| crystal | case | theory | Si-H Wiberg bond order (bond to the leaving group) | intrinsic atomic orbital charge on the central Si [e] | intrinsic atomic orbital charge on the leaving H [e] | Si-O Wiberg bond order (forming bond) |
|---|---|---|---|---|---|---|
| first transition state in the aqueous cleavage of the Si-H bond of SiH(OH)2-H by OH⁻ | 3 further explicit waters, etchant at 1 mol/L, associative path; at this point: Si-O forms | ωB97M-V/SMD//B3LYP-D4 | 0.84 | 1.36 | -0.24 | 0.17 |